Computed values

Formula  System  Functional  Remark  ΔE_rxn per atom removed (overall reaction) [eV]
α-AlF₃(011̄2) at the hexacoordinated surface site  reaction Al* + 3 F* + 2 Hdmae(g) → Al vacancy + AlF(dmae)2(g) + 2 HF(g) (dmae = 2-dimethylaminoethoxide) at a top Al atom (originally bonded to 6 F), surface unit cell of 1.92 nm²  RPBE//r2SCAN+rVV10  r2SCAN+rVV10 missed its lab check on which materials etch  3.16
β-ZrF4(100)  reaction Zr* + 4 F* + 2 SiH4(g) → Zr vacancy + ZrH2F2(g) + 2 SiH3F(g) at a top Zr atom (originally bonded to 6 F), 1.54 nm² cell  r2SCAN+rVV10  this method missed its lab check on which materials etch  5.77